Calculated properties

compound, space group, system, functional, hole conductivity effective mass (directional harmonic mean) [m_e]
AlBNP, P-6m2, on the lattice of GaBNP, DFT (LDA), 0.209